Calculated properties

LDA predicts that Co₂BiO₆ [P3̄1m] has a magnetic moment per atom of 0.17 μ_B/atom.

r²SCAN gives the (100) face of Mn₂ZrGe₂ [I4/mmm] (7.5 Å film) a magnetic moment per atom of 1.50 μ_B/atom.